Calculated properties

## V_O–H complex near the a-Al2O3/bixbyite In2O3(001) interface, 1.9 Å into the amorphous Al2O3 from interface 1
r2SCAN results
remark: one site in one model; one charge is only metastable; the passivant doesn't stay bonded at the defect; includes a wider rearrangement of the stack; its depth differs with its charge; the same calculation in HSE06 missed its lab check
transition level above valence band of bixbyite In2O3 (+3/+1): 2.90 eV